DFT results

Ir2 La1 Si2 (space group I4/mmm) by r2SCAN (remark: without LO-TO splitting) -> highest optical phonon frequency at Γ 404 1/cm
Ag1 Cs1 H2 (space group I-42d) by r2SCAN -> mean onsite force constant of the cesium atoms 33 N/m, mean onsite force constant of the silver atoms 68 N/m, mean onsite force constant of the hydrogen atoms 43 N/m
Cu1 F9 Mn2 (space group P-3m1) by r2SCAN+U -> net magnetization 0.50 μ_B/atom
ordered Hf0.5Zr0.5N (space group P6_3/mmc) by r2SCAN -> root-mean-square displacement of hafnium along the c axis at 298 K 0.056 Å, u_rms of Hf perpendicular to c at 298 K 0.048 Å, root-mean-square displacement of zirconium along the c axis at 298 K 0.045 Å, u_rms of Zr perpendicular to c at 298 K 0.047 Å, root-mean-square displacement of nitrogen along the c axis at 298 K 0.057 Å, u_rms of N perpendicular to c at 298 K 0.058 Å
Cd1 Se1 Te1 Zn1 (space group R3m) by r2SCAN+rVV10 and r2SCAN -> largest squared electromechanical coupling factor for thickness-shear vibration 0.2 %, maximum e31,f of a clamped film 0.09 C/m2, energy-harvesting figure of merit FOM_max 0.07 GPa
Cu1 O3 Y1 (space group Pbcm), T = 600 K by r2SCAN -> upper cut-off frequency enclosing 50% of the integrated spectral thermal conductivity κ(ω) for 100 nm grains 90 1/cm, upper cut-off frequency enclosing 90% of the integrated spectral thermal conductivity κ(ω) for 100 nm grains 279 1/cm
Ba1 Ca1 O7 V2 (space group Pnma), T = 300 K by r2SCAN -> lattice thermal conductivity 0.84 W m⁻¹ K⁻¹, phonon thermal conductivity of the isotopically pure crystal 0.85 W m⁻¹ K⁻¹, polycrystalline lattice thermal conductivity (100 nm grain size) 0.81 W m⁻¹ K⁻¹, phonon thermal diffusivity 0.41 mm²/s, volumetric specific heat at constant volume 2.06 MJ/(m³ K), anharmonic linewidth/frequency (heat-capacity-weighted, %) 6.4
C1 N1 Ta4 (space group C2/m) by r2SCAN -> 1D u_rms(Ta) at 0 K 0.026 Å, 1D u_rms(C) at 0 K 0.048 Å, 1D u_rms(N) at 0 K 0.049 Å
Ba(OH)2·3H2O (space group Pnma), holes by r2SCAN + spin-orbit coupling (remark: The holes are so heavy that they may hop rather than move in bands, which the calculation assumes) -> (S²σ/τ)_max at T = 300 K 7.9 ×10¹⁰ W/(m K² s), (S²σ/τ)_max at T = 600 K 8.1 ×10¹⁰ W/(m K² s), (S²σ/τ)_max at T = 900 K 7.5 ×10¹⁰ W/(m K² s)
Ti3SnO8 (space group Immm), Sn 3d core level, reference: white tin, in space group 141 by r2SCAN -> BE relative to the VBM 484.51 eV, ΔBE -0.39 eV, initial-state shift -1.93 eV, core-hole screening contribution to the binding energy shift 1.53 eV
Se8 Sn3 Te1 (space group R-3m), T = 600 K by r2SCAN+rVV10 -> κL along a in a single 100 nm grain 2.3 W m⁻¹ K⁻¹, single-grain lattice thermal conductivity κl (b axis, 100 nm grain) 2.3 W m⁻¹ K⁻¹, lattice thermal conductivity along the c axis within a single 100 nm grain 0.39 W m⁻¹ K⁻¹
Ga1 Ir1 Ti1 (space group P-62m) by PBEsol + spin-orbit coupling -> plasma energy ħω_p along a 1.6 eV, c-axis plasma frequency 1.4 eV
Hf1 Mg2 Mn1 O6 (space group R3) by r2SCAN+U (remark: without LO-TO splitting) -> highest optical phonon frequency at Γ 752 1/cm
Fe1 Li1 O6 Se2 (space group I-42d) by r2SCAN+U and HSE06 -> high-frequency dielectric constant 3.38, phonon contribution to the static permittivity 5.27, refractive index 1.84, refractive index anisotropy (Δn) 0.060, sub-gap reflectivity R 0.087, high-frequency polarizability α∞ 15.1 Å³ per formula unit
B2 Pr1 Ru3 (space group P6/mmm) by r2SCAN -> high-energy cut-off of the phonon spectrum 83 meV
Li4 N6 Si2 Sr3 (space group C2/m), p-type carriers by r2SCAN + spin-orbit coupling -> Seebeck coefficient S at T = 900 K and doping concentration 1e+18 cm⁻³ 708 μV K⁻¹, Seebeck coefficient S at T = 900 K and doping concentration 1e+19 cm⁻³ 510 μV K⁻¹, Seebeck coefficient S at T = 900 K and doping concentration 1e+20 cm⁻³ 313 μV K⁻¹, Seebeck coefficient S at T = 900 K and doping concentration 1e+21 cm⁻³ 131 μV K⁻¹
Mg2VN3 (space group Cmc21) by r2SCAN -> largest component of the Pockels tensor 3.80 pm/V, maximum electro-optic figure of merit n³r 55.6 pm/V, maximum electro-optic figure of merit n³r/ε (ε along the field) 3.87 pm/V
KPtIO6 (space group P312), at 300 K by r2SCAN -> upper cut-off frequency enclosing 50% of the integrated spectral thermal conductivity κ(ω) for 100 nm grains 78 1/cm, upper cut-off frequency enclosing 90% of the integrated spectral thermal conductivity κ(ω) for 100 nm grains 220 1/cm
ordered InTe0.5S2.5 (space group P1), n-type conduction by r2SCAN + spin-orbit coupling -> Seebeck coefficient S at T = 600 K and doping concentration 1e+18 cm⁻³ -668 μV K⁻¹, Seebeck coefficient S at T = 600 K and doping concentration 1e+19 cm⁻³ -470 μV K⁻¹, Seebeck coefficient S at T = 600 K and doping concentration 1e+20 cm⁻³ -274 μV K⁻¹, Seebeck coefficient S at T = 600 K and doping concentration 1e+21 cm⁻³ -95 μV K⁻¹
As1 Hg1 Pd5 (space group P4/mmm) by r2SCAN -> total e–ph coupling constant 0.20, percentage of the electron-phonon coupling constant λ from the three lowest branches 27 %, superconducting critical temperature Tc 0.00 K, superconducting Tc from anisotropic theory 0.00 K, electronic specific heat coefficient γ including electron-phonon enhancement 7.1 mJ/(K² mol of formula units), density of states at the Fermi level for both spins 0.36 per eV per atom
H4 Na2 O4 Zn1 (space group P2_1/c) by r2SCAN -> phonon free energy at 50 K 146 meV per atom, phonon free energy at 100 K 145 meV per atom, phonon free energy at 200 K 136 meV per atom, phonon free energy at 298 K 120 meV per atom, phonon free energy at 600 K 43 meV per atom, phonon free energy at 1000 K -107 meV per atom
SrZnSbF (space group P4/nmm) by r2SCAN + spin-orbit coupling (remark: The undoped crystal's own electrons and holes change the coefficient by 10 μV/K or more up to 10¹⁹ per cm³ at 300 K, up to 10²⁰ at 600 K and up to 10²⁰ at 900 K, and the second set's often at heavier doping and lower temperature too. Those values, of which some even have their sign reversed, hang on the gap, and on giving electrons and holes the same relaxation time. r2SCAN usually makes a gap too narrow. HSE06 gives these bands a gap of 0.35 eV) -> a-axis electrical conductivity per relaxation time σ/τ of the undoped material at 300 K 3.8 ×10¹⁸ per Ω m s, a-axis electrical conductivity per relaxation time σ/τ of the undoped material at 600 K 8.6 ×10¹⁸ per Ω m s, a-axis electrical conductivity per relaxation time σ/τ of the undoped material at 900 K 14 ×10¹⁸ per Ω m s, conductivity-to-relaxation-time ratio (undoped, c direction, 300 K) 0.031 ×10¹⁸ per Ω m s, conductivity-to-relaxation-time ratio (undoped, c direction, 600 K) 0.039 ×10¹⁸ per Ω m s, conductivity-to-relaxation-time ratio (undoped, c direction, 900 K) 0.045 ×10¹⁸ per Ω m s
Ga1 Se1 (space group C2/m) by r2SCAN+rVV10 and r2SCAN -> frequency of the strongest IR mode 206 1/cm, IR intensity of the most intense mode 110 km/mol, total IR intensity 295 km/mol, highest polar LO phonon frequency 295 1/cm
Ga1 Zn15 (space group P-6m2) by r2SCAN -> plasma energy ħω_p along a 7.3 eV, c-axis plasma frequency 9.2 eV